Simulation summary

hybrid DFT (HSE06) run on Sr3Co2AmO8 (space group P1, no. 1) (remark: In HSE06's run a moment on Co fell from 1.51 to 0.12 μB. In many like cases that we examined, a state that kept its moment lay lower in HSE06, so this gap may be a higher state's, and far off) finished: calculated energy gap = 1.77 eV